Within PBE, an ultrathin sheet of CaCl2 is found to have an ionization energy of 8.40 eV.
A sheet of ScBiSb2Te6 was studied in PBEsol (remark: doubtful), where its ionization energy equals 4.87 eV.
Within r2SCAN, an ultrathin sheet of CoF2 is found to have an ionization energy of 6.62 eV.
An ultrathin sheet of RbI was studied in PBEsol, where its ionization energy equals 5.66 eV.